Simulation summary

Within r2SCAN, TiWC2 (R-3m) is found to have a density ρ of 10.42 g/cm^3, a ΔE vs. competing phases of 92 meV atom⁻¹, a cohesive energy (E$_{coh}$) of 7.47 eV atom⁻¹ and a density of states at the Fermi energy of 0.29 per eV per atom.